Computed values

crystal	symmetry	system	functional	average outward displacement of the defect's nearest neighbors [Å]	maximum host-atom displacement [Å]
In<sub>5</sub>AlAs<sub>5</sub>Sb	P3m1	V<sub>As</sub> (q = 0) (site 5 of 5), periodic cell with 36 atoms	DFT-r2SCAN	-0.332	0.394